CdGa2SnAs4 (#121) by r²SCAN (remark: doubtful: the gap is so narrow that the bands may be inverted) => electron effective mass m* 0.02 m_e
Al3PAsSb (#156) by r²SCAN => electron effective mass m* 0.33 m_e
SrCuP (#216) by PBEsol => electron effective mass m* 0.08 m_e
ordered Ba0.5Sr0.25Ca0.25O (#10) by TASK => electron effective mass m* 0.55 m_e
PbAl2SnO6 (#38) by OFR2 => electron effective mass m* 0.60 m_e
ordered Hg0.25Mg0.75Te0.75Se0.25 (#6) by TM => electron effective mass m* 0.13 m_e
ordered Mg0.25Hg0.375Zn0.375S (#156) by r²SCAN => electron effective mass m* 0.17 m_e
Ge7S5SeTe (#160) by PBEsol (remark: doubtful: the gap is so narrow that the bands may be inverted) => electron effective mass m* 0.13 m_e
Cs2LiAlCl6 (#164) by r²SCAN => electron effective mass m* 0.59 m_e
BaAl2S4 (I422) by mTASK => electron effective mass m* 0.74 m_e
K3RbZnAs2 (R3m) by PBEsol => electron effective mass m* 0.23 m_e
AgIO3 (R3m) by vdW-DF3-opt2 => electron effective mass m* 0.51 m_e